Computed values

rhombohedral MgZnGa4O8 in R3m by r²SCAN+D3(BJ)-ATM → formation energy -2.21 eV per atom